First-principles data

In3 La3 Ni1 Pt2 (#189), (10-10) face, slab thickness = 6.6 Å / HISS / electronic DOS in a window of about ±0.2 eV centered on the Fermi energy 0.480 states/eV per atom
Cd1 H1 Rb2 Sb1 (#11), Al_Cd, 1 of 6 replaced / HSE / a 7.514 Å / lattice parameter b 4.715 Å / c 10.69 Å / d_avg (doped site to nearest atom) 1.681 Å / relative change in mean atomic volume 0.635 %
Rh4 Ti1 Zr3 (#123), Na_Zr (12-fold site), 1 of 12 replaced / r²SCAN / a 3.146 Å / c 13.57 Å / avg. dopant–NN distance (12 neighbors) 2.972 Å / relative change in mean atomic volume -0.527 %
As4 Ga1 In4 Sb1 (#44), neutral Ga_In (site 1 of 4), 30-atom supercell / r2SCAN+D4 / calculated gap between the highest occupied and lowest unoccupied levels 0.000 eV